Calculated properties

MnFeB₃ (No. 63) by Meep, on r2SCAN => wire-grid polarisation extinction ratio for 365 nm light 26.3 dB, wire-grid polarizer transmittance at 365 nm 65 %
Sc₃Ni₄Ge₄ (No. 71) by Meep, on r2SCAN => wire-grid polarisation extinction ratio for 365 nm light 25.8 dB, wire-grid polarizer transmittance at 365 nm 65 %
CdCr₂Se₄ spinel by Meep, on r2SCAN with the gap of HSE06 => wire-grid polarisation extinction ratio for 365 nm light 22.1 dB, wire-grid polarizer transmittance at 365 nm 69 %
Cr₂VO₆ (No. 136) by Meep, on r2SCAN => wire-grid polarisation extinction ratio for 365 nm light 19.7 dB, wire-grid polarizer transmittance at 365 nm 70 %
Sc₂HfN₃ (No. 12) by Meep, on r2SCAN => wire-grid polarisation extinction ratio for 365 nm light 8.4 dB, wire-grid polarizer transmittance at 365 nm 80 %
Re₂N (No. 194), gap: HSE06, wavelength: 365, period: 100, width: 30, height: 150 by Meep, on PBEsol => wire-grid polarisation extinction ratio for 365 nm light 58.4 dB, wire-grid polarizer transmittance at 365 nm 59 %
Ta₃AlC₂ (No. 194) by Meep, on r2SCAN => wire-grid polarisation extinction ratio for 365 nm light 35.0 dB, wire-grid polarizer transmittance at 365 nm 65 %
PuNi3-type YNi₃ by Meep, on r2SCAN => wire-grid polarisation extinction ratio for 365 nm light 25.2 dB, wire-grid polarizer transmittance at 365 nm 66 %
V2Si2O7 (P-1) by Meep, on r2SCAN+U with the gap of HSE06 => wire-grid polarisation extinction ratio for 365 nm light 0.6 dB, wire-grid polarizer transmittance at 365 nm 94 %
Ni2In-type MnPtGa by Meep, on r2SCAN => wire-grid polarisation extinction ratio for 365 nm light 24.6 dB, wire-grid polarizer transmittance at 365 nm 65 %
Zr₂Se (No. 58) by Meep, on r2SCAN => wire-grid polarisation extinction ratio for 365 nm light 28.3 dB, wire-grid polarizer transmittance at 365 nm 66 %
Ba2ErV3O11 (P21/c) by Meep, on r2SCAN+U with the gap of HSE06 => wire-grid polarisation extinction ratio for 365 nm light 0.0 dB, wire-grid polarizer transmittance at 365 nm 96 %
NbCoSi (No. 62) by Meep, on r2SCAN => wire-grid polarisation extinction ratio for 365 nm light 33.1 dB, wire-grid polarizer transmittance at 365 nm 65 %
ScNiB₄ (No. 55) by Meep, on r2SCAN => wire-grid polarisation extinction ratio for 365 nm light 29.2 dB, wire-grid polarizer transmittance at 365 nm 65 %
ScNiAl₂ (No. 63) by Meep, on r2SCAN => wire-grid polarisation extinction ratio for 365 nm light 25.9 dB, wire-grid polarizer transmittance at 365 nm 65 %
BaPtBi (No. 187) by Meep, on r2SCAN => wire-grid polarisation extinction ratio for 365 nm light 22.6 dB, wire-grid polarizer transmittance at 365 nm 66 %
Zr2TlC (P63/mmc) by Meep, on r2SCAN => wire-grid polarisation extinction ratio for 365 nm light 25.8 dB, wire-grid polarizer transmittance at 365 nm 65 %
PbCu₂HgTe₂S₂ (No. 5) by Meep, on r2SCAN+rVV10 => wire-grid polarisation extinction ratio for 365 nm light 18.8 dB, wire-grid polarizer transmittance at 365 nm 71 %
Hf₄Fe₂In₅ (No. 10) by Meep, on r2SCAN => wire-grid polarisation extinction ratio for 365 nm light 35.2 dB, wire-grid polarizer transmittance at 365 nm 65 %
TaCuAl (No. 38) by Meep, on r2SCAN => wire-grid polarisation extinction ratio for 365 nm light 26.2 dB, wire-grid polarizer transmittance at 365 nm 65 %
Mg₂Pd₅Al (No. 55) by Meep, on r2SCAN => wire-grid polarisation extinction ratio for 365 nm light 19.9 dB, wire-grid polarizer transmittance at 365 nm 64 %
Re7B3 (P63mc) by Meep, on r2SCAN => wire-grid polarisation extinction ratio for 365 nm light 41.2 dB, wire-grid polarizer transmittance at 365 nm 63 %
Ta₂NbPt₃ (No. 51) by Meep, on r2SCAN => wire-grid polarisation extinction ratio for 365 nm light 30.7 dB, wire-grid polarizer transmittance at 365 nm 65 %
MnIrO₄ (No. 109) by Meep, on r2SCAN with the gap of HSE06 => wire-grid polarisation extinction ratio for 365 nm light 21.2 dB, wire-grid polarizer transmittance at 365 nm 66 %